First-principles data

| Formula | System | Functional | Remark | Result |
|---|---|---|---|---|
| ferroelectric Pca21-phase HfO₂ with uncompensated V_O (3.12% of O sites) | (001) film at 0% biaxial strain, Hf32O62 cell, uniform polarization reversal with the polar and spacer layers swapping roles | HSE06 on r²SCAN+rVV10 geometries | - | calculated E_gap (at the transition state) 2.3 eV |
| tetragonal (P42/nmc) HfO2 with Sc on 3.12% of the cation sites and H on 1.56% of the anion sites | stress-free, one quasi-random Hf31ScO63H cell | r²SCAN+rVV10 | not checked against measurements | calculated E_gap (counting any defect levels) 5.0 eV |
| In-doped wurtzite AlN with In on 8.33% of cation sites | biaxially strained (-3%) (0001) film, single Al₄₄In₄N₄₈ SQS, coherent polarization reversal through the layered hexagonal phase | HSE06 on r²SCAN+rVV10 geometries | - | calculated E_gap (at the transition state) 4.2 eV |
| Y-doped antipolar orthorhombic Pbca ZrO₂ with 6.25% Y on the cation sites and 1.56% charge-compensating O vacancies on the O sites | in-plane cell vectors of the polar phase's (001) plane scaled by +2% biaxial strain, own orientation of lowest energy, one special quasi-random Zr₃₀Y₂O₆₃ cell | GGA-PBEsol | not checked against measurements | calculated E_gap (counting any defect levels) 3.5 eV |
| La-doped wurtzite GaN with La on 16.7% of cation sites | biaxially strained (-1%) (0001) film, single Ga₄₀La₈N₄₈ SQS, coherent polarization reversal through the layered hexagonal phase | HSE06 on r²SCAN+rVV10 geometries | - | calculated E_gap (at the transition state) 2.1 eV |
| Sr-doped wurtzite ZnO with Sr on 4.17% of cation sites | zero stress, one Zn₄₆Sr₂O₄₈ special quasirandom structure (SQS) | HSE06 on r²SCAN+rVV10 geometries | this method missed its lab check | calculated E_gap (counting any defect levels) 2.6 eV |
| polar orthorhombic (Pca21) ZrO₂ with Ca on 3.12% of the cation sites and compensating vacancies on 1.56% of the O sites | σ = 0, Zr₃₁CaO₆₃ SQS (one configuration), homogeneous P reversal through P4_2/nmc | HSE06 on r²SCAN+rVV10 geometries | - | calculated E_gap (at the transition state) 5.3 eV |
| Y- and F-doped o-HfO₂ (Pca2₁), Y on 6.25% of cation sites and F on 3.12% of anion sites | zero stress, one Hf₃₀Y₂O₆₂F₂ special quasirandom structure (SQS) | HSE06 | not checked against measurements | calculated E_gap (counting any defect levels) 6.1 eV |
| rock salt-type Ga₀.₇₅Sc₀.₂₅N:Al (25% of cations) | zero stress, one Ga₂₄Sc₁₂Al₁₂N₄₈ special quasirandom structure (SQS) | HSE06 on r²SCAN+rVV10 geometries | this method missed its lab check | calculated E_gap (counting any defect levels) 3.2 eV |
| Lu-doped wurtzite GaN with Lu on 8.33% of cation sites | (0001) layer, +3% biaxial strain, one quasi-random Ga₄₄Lu₄N₄₈ structure, lowest polarization-inversion path found with no constraint on the path, 48 formula units | HSE06 on r²SCAN+rVV10 geometries | - | calculated E_gap (at the transition state) 2.7 eV |
| orthorhombic antipolar HfO₂ (space group No. 61, Pbca) containing cerium on 6.25% of its cation sites | zero stress, one Hf₃₀Ce₂O₆₄ special quasirandom structure (SQS) | HSE06 on r²SCAN+rVV10 geometries | not checked against measurements | calculated E_gap (counting any defect levels) 4.2 eV |
| wurtzite GaN with Yb on 4.17% of the cation sites | stress-free, one quasi-random Ga46Yb2N48 cell | HSE06 | this method missed its lab check; 4f levels left out | calculated E_gap (counting any defect levels) 3.2 eV |
| rock-salt MgO with 1 Be for Mg in 16 formula units | stress-free, space group R3m | HSE06 on r²SCAN+rVV10 geometries | not checked against measurements | calculated E_gap 6.5 eV |
| (Al,Y):ZrO₂, tetragonal P42/nmc, 6.25% Al plus 6.25% Y cation-site substitution with compensating vacancies on 3.12% of O sites | zero stress, one Zr₂₈Al₂Y₂O₆₂ special quasirandom structure (SQS) | HSE06 | not checked against measurements; the tetragonal cell is distorted, and is tetragonal only on average | calculated E_gap (counting any defect levels) 5.5 eV |
| AlN in the NaCl (B1) structure containing 8.33% zinc and 4.17% vanadium on the metal sites | zero stress, one Al₄₂Zn₄V₂N₄₈ special quasirandom structure (SQS) | r²SCAN+rVV10 | the same calculation in HSE06 missed its lab check | calculated E_gap (counting any defect levels) 0.4 eV |
| perovskite SrTiO3 with 1 Y for Ti and 1 Nb for Ti in 4 formula units | lowest arrangement found, stress-free, space group P1 | HSE06 on r²SCAN+rVV10 geometries | not checked against measurements | calculated E_gap 4.3 eV |